Computed values

compound, symmetry, method, result
VNiZn2, P4mm, r2SCAN, interband ε2 (0.5 eV) 63; interband ε2 (0.75 eV) 57; interband ε2 (1 eV) 55; interband ε2 (1.25 eV) 32; interband ε2 (1.5 eV) 27; interband ε2 (2 eV) 24
TlV2O6, C2/m, r2SCAN, interband ε2 (0.5 eV) 0.00; interband ε2 (0.75 eV) 0.00; interband ε2 (1 eV) 0.21; interband ε2 (1.25 eV) 5.6; interband ε2 (1.5 eV) 8.3; interband ε2 (2 eV) 0.70
Sr3Pd4Al2, C2/m, r2SCAN, interband ε2 (3 eV) 5.8; interband ε2 (5 eV) 3.7
Sc8C4O, R-3m, r2SCAN, interband ε2 (3 eV) 6.3; interband ε2 (5 eV) 7.1
La2Rh5Zn12, R-3m, r2SCAN, interband ε2 (0.5 eV) 105; interband ε2 (0.75 eV) 74; interband ε2 (1 eV) 45; interband ε2 (1.25 eV) 34; interband ε2 (1.5 eV) 26; interband ε2 (2 eV) 18
La2Mg5Zn12, R-3m, r2SCAN, interband ε2 (3 eV) 13; interband ε2 (5 eV) 4.2
Sc2CuAg, P4/mmm, r2SCAN, interband ε2 (0.5 eV) 93; interband ε2 (0.75 eV) 32; interband ε2 (1 eV) 12; interband ε2 (1.25 eV) 8.9; interband ε2 (1.5 eV) 7.5; interband ε2 (2 eV) 6.9
Sr2IrZn3Ge4, P-4m2, r2SCAN, interband ε2 (0.5 eV) 77; interband ε2 (0.75 eV) 37; interband ε2 (1 eV) 37; interband ε2 (1.25 eV) 21; interband ε2 (1.5 eV) 14; interband ε2 (2 eV) 8.4
MgRh2Bi4, R-3m, r²SCAN+rVV10, interband ε2 (0.5 eV) 48; interband ε2 (0.75 eV) 53; interband ε2 (1 eV) 43; interband ε2 (1.25 eV) 38; interband ε2 (1.5 eV) 32; interband ε2 (2 eV) 19
Rh2NbGe, I4/mmm, r2SCAN, interband ε2 (0.5 eV) 32; interband ε2 (0.75 eV) 33; interband ε2 (1 eV) 38; interband ε2 (1.25 eV) 27; interband ε2 (1.5 eV) 28; interband ε2 (2 eV) 24
Ag3Au2Bi2, C2/m, r2SCAN, interband ε2 (0.5 eV) 96; interband ε2 (0.75 eV) 61; interband ε2 (1 eV) 46; interband ε2 (1.25 eV) 39; interband ε2 (1.5 eV) 34; interband ε2 (2 eV) 22
La2PBr2, P-3m1, r²SCAN+rVV10, interband ε2 (0.5 eV) 0.03; interband ε2 (0.75 eV) 0.48; interband ε2 (1 eV) 0.55; interband ε2 (1.25 eV) 0.36; interband ε2 (1.5 eV) 0.90; interband ε2 (2 eV) 3.1
Ag2Au8In, C2/m, r2SCAN, interband ε2 (0.5 eV) 97; interband ε2 (0.75 eV) 65; interband ε2 (1 eV) 34; interband ε2 (1.25 eV) 18; interband ε2 (1.5 eV) 12; interband ε2 (2 eV) 5.4
Y4PdAg2Ga, R-3m, r2SCAN, interband ε2 (3 eV) 11; interband ε2 (5 eV) 6.8
SrHgPb, P63mc, r2SCAN, interband ε2 (0.5 eV) 17; interband ε2 (0.75 eV) 19; interband ε2 (1 eV) 19; interband ε2 (1.25 eV) 22; interband ε2 (1.5 eV) 31; interband ε2 (2 eV) 37
Sr2MgZnBi4, I-4m2, r²SCAN+rVV10, interband ε2 (3 eV) 18; interband ε2 (5 eV) 7.9
Ca3Rh2Pd2As4, P-3m1, r2SCAN, interband ε2 (3 eV) 8.6; interband ε2 (5 eV) 6.4
Hf2Al6Si, C2/m, r2SCAN, interband ε2 (3 eV) 22; interband ε2 (5 eV) 8.9
Ca2PdSi3, Fmmm, r2SCAN, interband ε2 (0.5 eV) 47; interband ε2 (0.75 eV) 23; interband ε2 (1 eV) 11; interband ε2 (1.25 eV) 8.8; interband ε2 (1.5 eV) 9.1; interband ε2 (2 eV) 13
CeIr2Ge2, P4/nmm, r2SCAN, interband ε2 (0.5 eV) 48; interband ε2 (0.75 eV) 35; interband ε2 (1 eV) 42; interband ε2 (1.25 eV) 27; interband ε2 (1.5 eV) 23; interband ε2 (2 eV) 20
Cu2Sb2Se5, C2/m, r²SCAN+rVV10, interband ε2 (3 eV) 14; interband ε2 (5 eV) 6.5
NiAuGa, C2/m, r2SCAN, interband ε2 (3 eV) 15; interband ε2 (5 eV) 6.5
TaV3C2As2, P3m1, r2SCAN, interband ε2 (3 eV) 11; interband ε2 (5 eV) 13
Ca3Cu3Zn, C2/m, r2SCAN, interband ε2 (3 eV) 5.1; interband ε2 (5 eV) 2.9